Simulation summary

threefold-coordinated Ge atom with one dangling bond and three Ge neighbours, near the interface between GeO2 and Ge(001), 1.4 Å into the Ge from interface 2 by HISS (remark: one site in one model; the same calculation in HSE06 failed its lab check on Si and SiC) → transition level above valence band of Ge (0/-1) 0.36 eV